First-principles data

formula; symmetry; case; functional; result
HfSe3TeZr; P3m1; -; rVV10; lowest zone-center optical phonon frequency (negative if imaginary) 23.02 cm^-1
CaPPd; P6_3/mmc; -; PET-OMat-S (machine-learned potential); lowest zone-center optical phonon frequency (negative if imaginary) 66.56 cm^-1
InN4ScZr2; Cmmm; -; GGA-PBEsol; "lowest zone-center optical phonon frequency (negative if imaginary) 130.3 cm^-1; electron-phonon coupling parameter 0.514; electron mean free path λ (300 K) 6.414 nm"
LaCdSi; P63/mmc; -; r²SCAN; lowest zone-center optical phonon frequency (negative if imaginary) 61.31 cm^-1
AsCdInS; R3m; cell parameters taken from CdInPS; PET-OMAD-S (machine-learned potential); lowest zone-center optical phonon frequency (negative if imaginary) 31.82 cm^-1
AgGaSnO4; I-4; -; r2SCAN+D3(BJ); lowest zone-center optical phonon frequency (negative if imaginary) 53.85 cm^-1
Cs2PbF6; P-3m1; -; PBE0; lowest zone-center optical phonon frequency (negative if imaginary) 46.60 cm^-1
Mo2AlRh; I4/mmm; -; MACE-MPA-0 (machine-learned potential); lowest zone-center optical phonon frequency (negative if imaginary) 84.89 cm^-1